Computed values

Formula	Symmetry	System	Functional	Remark	Result	experiment
In2Ag2SnSb	P4mm, tetragonal	-	hybrid DFT (HSE06)	-	volume 24.4 A^3/atom	-
CdGe2Br6	C2/m, monoclinic	-	rVV10	-	harmonic mean of the directional hole effective masses 1.045 m0; polycrystalline shear modulus in the Voigt-Reuss-Hill approximation 9.44 GPa; Young's modulus (Voigt–Reuss–Hill average) 24.65 GPa; ν (Hill average) 0.306	-
Y2Rh3Ge	R-3m, rhombohedral	-	DFT-PBEsol	-	ρλ figure of merit for c-axis transport 7.810 10⁻¹⁶ Ω m²	-
Hg3SSe2	P3m1, trigonal	-	DFT (r2SCAN)	-	lowest ω_opt(Γ) (< 0 if imaginary) 15.60 cm^-1	-
CsSbS2	R3m	-	DFT (r2SCAN)	-	lowest ω_opt(Γ) (< 0 if imaginary) -40.05 cm^-1; relative permittivity εr (electronic contribution, averaged over directions) 7.860; mean long-wavelength refractive index 2.804	-
RuPd2NiGe2	P-4m2, tetragonal	-	SevenNet-l3i5 (machine-learned potential)	without LO-TO splitting	highest optical phonon frequency at Γ 252 cm^-1	-
Fe2AlSi	P4/mmm, tetragonal	-2.4% biaxial strain in the (100) plane	DFT (r2SCAN)	-	electronic density of states near the Fermi level (within about 0.2 eV) 0.771 states/eV per atom; ⟨vF⟩ 2.971 10⁵ m/s; strain energy 16.89 meV/atom; average of the two in-plane principal stresses (tension taken as positive) -10.85 GPa	-
PbSi3C3Sn	Pm, monoclinic	-	DFT (r2SCAN)	-	lowest ω_opt(Γ) (< 0 if imaginary) 71.48 cm^-1	-
Heusler ScCu2In	Fm-3m	+2% biaxial strain in the (001) plane, other dimensions held	DFT (r2SCAN)	-	lowest ω_opt(Γ) (< 0 if imaginary) 101.8 cm^-1	-
BeGaAlTe4	I-4, tetragonal	+0.8% biaxial strain in the (001) plane	PET-MAD-S 1.6+D3(BJ) (machine-learned potential)	-	strain energy 0.735 meV/atom; average of the two in-plane principal stresses (tension taken as positive) 0.508 GPa	-
KYIn2I5Cl	P1, triclinic	-	HISS	without LO-TO splitting	highest optical phonon frequency at Γ 254 cm^-1	-
CaMg2Pt3	P4/mmm, tetragonal	on the lattice of CaMg2Au3	HSE12	-	electronic density of states near the Fermi level (within about 0.2 eV) 0.282 states/eV per atom	-
CuGaSeTe	I212121	+1.6% biaxial strain in the (100) plane	vdW-DF3-opt2	-	volume 25.0 A^3/atom	-
Ti3Mo2Si2C7	R3m, rhombohedral	-0.75% biaxial strain in the (0001) plane	DFT-PBEsol	-	volume 11.9 A^3/atom	-
W3Mn	Fm-3m, cubic	-	r2SCAN+SOC	-	electronic density of states near the Fermi level (within about 0.2 eV) 0.671 states/eV per atom; maximum local spin moment 2.775 μB; maximum magnitude of the site-projected orbital moment 0.078 μB	-
NbMo4Si	Amm2	+1% uniaxial strain along [001]	DFT (r2SCAN)	without LO-TO splitting	highest optical phonon frequency at Γ 313 cm^-1	-
Ba2AgAs	R-3m	-	PET-MAD-S 1.6 (machine-learned potential)	-	elastic tensor component C44 16.95 GPa; ν (Hill average) 0.280; polycrystalline longitudinal sound velocity 2.971 km/s; speed of sound (shear waves, polycrystal) 1.643 km/s; Debye characteristic temperature from elastic data 160.7 K	-
TaNbCTe2	C2/m, monoclinic	-	BEEF-vdW	-	electronic density of states near the Fermi level (within about 0.2 eV) 0.255 states/eV per atom	-
Mn3Co4Ge	I4/mmm, tetragonal	-	hybrid DFT (HSE06)	doubtful	volume 13.1 A^3/atom	-
PbSn2Se3	P-3m1, trigonal	-	DFT (r2SCAN)	-	lowest ω_opt(Γ) (< 0 if imaginary) -47.09 cm^-1	-
Mg3CdO4	P4/nmm, tetragonal	-	DFT (r2SCAN)	-	harmonic mean of the directional hole effective masses 0.660 m0	-
RbCd4P2As	R-3m, rhombohedral	-	MACE-MPA-0 (machine-learned potential)	-	bulk modulus K 37 GPa	-
RbNa2Sc3S6	Cm, monoclinic	-	HSE12	-	calculated E_gap 3.23 eV	-
TiMoPt6	P4/mmm, tetragonal	-	HISS	-	calculated E_gap 0.00 eV	-
NiCu3	Cmmm, orthorhombic	-	hybrid DFT (HSE06)	-	calculated E_gap 0.00 eV	Cu0.75Ni0.25 (alloy, Fm-3m): band gap = 0 eV (metallic, no gap)
TaReS3Se	P3m1, trigonal	-	HISS+SOC	-	electronic density of states near the Fermi level (within about 0.2 eV) 0.430 states/eV per atom	-
In4Al3GaO12	P-1, triclinic	-	DFT (r2SCAN)	without LO-TO splitting	highest optical phonon frequency at Γ 703 cm^-1	-
TaWRu4	Cmmm, orthorhombic	-	AM05	-	calculated E_gap 0.00 eV	-
MgTiF6 (magnesium hexafluorotitanate)	Fm-3m, cubic	on the lattice of MgZrF6	DFT (r2SCAN)	without LO-TO splitting	highest optical phonon frequency at Γ 597 cm^-1	-
Li3PSe4 (lithium tetraselenophosphate)	I-42m, tetragonal	-	DFT-PBEsol	-	lowest ω_opt(Γ) (< 0 if imaginary) 43.41 cm^-1; relative permittivity εr (electronic contribution, averaged over directions) 5.404; mean long-wavelength refractive index 2.325; double refraction (ne − no) 0.099	-
CaZn3Ge	P4mm, tetragonal	-	PET-OMat-S (machine-learned potential)	without LO-TO splitting	highest optical phonon frequency at Γ 216 cm^-1	-
MgZn2S2Te	Imm2	-	DD-r2SCANH	-	calculated E_gap 2.54 eV	-